Q: What does r²SCAN give for As substituting for Zn in ZnO2 (Pa-3) (1 in 16)?
A: The length of lattice vector a is 4.900 Å, the mean dopant-site bond length (CN = 6) is 2.156 Å and the volume change per atom is 1.703 %.

Q: What does HSE06 give for the (100) surface of Ba2Cu3Se2O2 (I4/mmm) (6.0 Å film) (remark: doubtful)?
A: The DOS within ~0.2 eV of EF is 0.146 states/eV per atom.

Q: What does PBEsol give for V2Ti2O7 (No. 12)?
A: The bulk elastic modulus is 136 GPa.

Q: What does revM06 give for Sc2GaAl2N5 (No. 22)?
A: The calculated band gap is 4.9 eV.